Calculated properties

Mg3Al2S6 [#146], in the Mg3Al2Se6 lattice / HSE / mean distance to the nearest neighbour: 2.342 Å / mean distance from the S site to its first shell of neighbours: 2.450 Å
orthorhombic BeSiN2 [#33], +1.5% biaxial strain parallel to (001), zero out-of-plane strain / HSE / mean distance to the nearest neighbour: 1.754 Å / shortest distance from Si to its first shell of neighbours: 1.747 Å / longest distance from Si to its first shell of neighbours: 1.753 Å